formula & case & theory & remark & result \\
\hline
Ta(NtBu)(NEt2)3 adsorbed on hydroxylated anatase TiO2(001), with 4.7 terminal OH per nm² & coverage 0.39 per nm², reacted: TaC16H40N4 (with H from the surface, unbound) & r²SCAN+rVV10 & not checked against measurements; the real surface's reconstruction is left out; other products may be lower & reactive adsorption energy from the gas (negative if exothermic) -2.04 eV \\
oxygen vacancy near the a-Al$_2$O$_3$/a-InGa$_3$Zn$_2$O$_8$ interface & 3.1 Å into the amorphous Al2O3 from interface 2, at a site bonded to 3 Al, Fermi level at the VBM of amorphous InGa3Zn2O8, against O2 molecules & HSE & one site in one model; a lower structure may be missing; not checked against measurements & formation energy (q = +2) -2.29 eV \\
surface reaction MoBr$_2$_ads + H_ads → MoBr_ads + HBr_ads on Si-terminated tetragonal MoSi$_2$(112) & - & harmonic transition-state theory on r²SCAN+rVV10//rev-vdW-DF2 & the same calculation in rev-vdW-DF2 missed its lab check on barriers & log10 of the forward rate coefficient in s⁻¹ per surface site at 200 °C, for unit coverages of the reactants -9.3; log10 of the forward rate coefficient in s⁻¹ per surface site at 300 °C, for unit coverages of the reactants -5.4; log10 of the forward rate coefficient in s⁻¹ per surface site at 400 °C, for unit coverages of the reactants -2.6; log10 of the backward rate constant in site⁻¹ s⁻¹ at 300 °C and unit coverages 10.8 \\
H interstitial defect near the Al$_2$O$_3$–Al$_{0.25}$Ga$_{0.75}$N(0001) interface & 2.4 Å into the amorphous Al2O3 from interface 1, the Ga face, (0001), of Al0.25Ga0.75N against Al2O3, bonded to 1 O at charge +1, bonded to 3 Al at charge -1, Fermi level at the VBM of Al0.25Ga0.75N, against H2 molecules & HSE & one site in one model; not checked against measurements & formation energy (q = 0) 2.39 eV; formation energy (q = -1) 3.76 eV \\